Compound; Symmetry; Method; Magnetic moment per atom [μB per atom]
CeFeSi; P4/nmm; r²SCAN; 0.00
Sb(AsF6)F2; P1; r2SCAN+D3; 0.00
Hg1 O6 Sr2 W1; P2_1/c; r²SCAN; 0.00
Ga1 Yb1; I4/mmm; r²SCAN; 0.00
Hg2 Mn1 Na2 S4; P4_2/n; GGA-PBE; 0.00
Au3 Bi4 La3; I-43d; HSE; 0.00
trilithium heptaphosphide; P2_12_12_1; r2SCANh; 0.00
magnesium gallate; R3m; r²SCAN; 0.00